First-principles data

Ni6PtMn in #123
functional: MACE-MPA-0 (machine-learned potential)
V/N: 11.8 Å3/atom

Al2GaP3 in #156, under biaxial strain of -1% in the (11-20) plane
functional: LDA
directionally averaged hole effective mass (harmonic mean): 0.281 mₑ

CaLa2TiO6 in P21/c
functional: PBEsol
a: 5.637 Å
cell length b: 5.853 Å
lattice parameter c: 9.840 Å
crystallographic density D_x: 5.746 g/cc
mean nearest-neighbor separation: 2.079 Å
lattice angle β of the conventional cell: 124.7 degrees

Li2SeO3 in Cc
functional: LDA
V/N: 10.8 Å3/atom

HfO2 in Pca21, +2% biaxial strain in the (001) plane
functional: LDA
electron effective mass m*: 1.75 mₑ

marcasite-type osmium diphosphide
functional: GW (G₀W₀@PBE)
calculated bandgap: 1.04 eV
expt.: optical gap 1.2 eV (ceramic, 298 K, diffuse reflectance)

SrAgBi in P63/mmc
functional: PBEsol
remark: doubtful: it includes the strain energy of another functional's geometry
formation energy: -0.61 eV atom⁻¹

SnGe7 in P3m1
functional: PET-OMAD-S (machine-learned potential)
formation energy: 0.03 eV atom⁻¹

TiSi2C3 in #156, under biaxial strain of -1.5% in the (0001) plane
functional: PBE
remark: doubtful
directionally averaged hole effective mass (harmonic mean): 0.841 mₑ

Mn6GaSn in P-6m2, no spin
functional: LDA
N(E) within ~0.2 eV of E_F: 2.208 states/eV per atom

VS2, sheet
functional: PBE
work function Φ: 5.52 eV

Pb2YNbO6 in Fm-3m
functional: LDA
formation energy: -2.52 eV atom⁻¹